First-principles data

Calculations on interstitial hydrogen near the 4H-SiC(11$\bar{2}$0)/SiO$_{2}$ interface (on the a-SiO$_{2}$ side, 1.8 Å from interface 1, bonds to O: 1 at charge +1, 1 at charge -1) with r2SCAN (remark: one site in one model; a metastable level in HSE06; its rebonding leaves an atom further out short of a bond; the defect moves or rebonds away from this site; the H stays a proton, with its electrons on the stack's own atoms; its depth differs with its charge; the same calculation in HSE06 missed its lab check) yield a defect level (+1/0) above E$_{V}$ of 4H-SiC of 1.67 eV.